DFT results

## Ir8 Pt1 in I4/mmm, no. 139, (101) surface plane, 6.9-Å-thick slab
r2SCAN meta-GGA results
density of states within about 0.2 eV of the Fermi energy: 1.304 states/eV per atom

## Rh5 W4 Zn1 in P4/mmm, no. 123, (101) surface plane, 8.2-Å-thick slab
AM05 results
density of states within about 0.2 eV of the Fermi energy: 0.756 states/eV per atom

## Co1 Ge1 Zr1 in Pnma, no. 62, (100) surface plane, 13.0-Å-thick slab
HSE06 hybrid DFT results
density of states within about 0.2 eV of the Fermi energy: 0.469 states/eV per atom

## Mo2 Ta1 W2 in R$\bar{3}$m, no. 166, (0001) surface plane, 9.1-Å-thick slab
HSE06 hybrid DFT results
density of states within about 0.2 eV of the Fermi energy: 0.573 states/eV per atom